MgZnAl2Sb2Te2 (space group P21)
functional: r2SCAN with the gap of HSE06, with independent particles
highest principal refractive index n_max (633 nm): 3.14

ordered Ba0.5Sr0.5O (space group Fd-3m, #227)
functional: r2SCAN+rVV10
mass density: 5.63 g/cc
energy relative to the most stable decomposition products: 23 meV per atom
cohesive energy: 5.36 eV atom⁻¹